DFT results

At the rev-vdW-DF2 level, Ta(CH3C(CH2)(CH3)N) adsorbed on Si-terminated TaSi2(10-12) shows a shortest Ta-Si distance (adsorbate Ta, surface Si) of 2.52 angstrom, a shortest adsorbate-surface Ta-Ta bond length of 3.06 angstrom, a shortest N-Si distance (adsorbate N, surface Si) of 1.75 angstrom, a shortest N-Ta distance (adsorbate N, surface Ta) of 2.31 angstrom, a longest Ta-C bond length in the adsorbate of 2.76 angstrom and a maximum C–C bond distance in the adsorbate of 1.55 angstrom.